{"formula": "Zn3CS", "sg": "#155", "case": "neutral interstitial C, 30-atom cell", "xc": "DFT (PBE)", "theoretical largest energy gap near the Fermi level [eV]": 0.642, "theoretical E_LUMO − E_HOMO [eV]": 0.642}
{"formula": "NbWSe3Te", "sg": "P3m1", "case": "Ta substituting for Nb, 1 in 4", "xc": "DFT (r2SCAN)", "density of states N(E) averaged over approximately EF ± 0.4 eV [states/eV per atom]": 0.421}